Calculated properties

formula	case	functional	remark	lowest Eb, metal-bound H → OH, single hop, charge -1 [eV]
interstitial H in loosely packed, low-density amorphous InGaZnO4 (5.24 g/cm³)	mean over 3 sites with 2 Zn around the site	HSE06	a learned potential made the glass; not checked against measurements; in r2SCAN it would probably ionise first at some sites; a larger cell would probably lower r2SCAN's barrier at some sites	1.49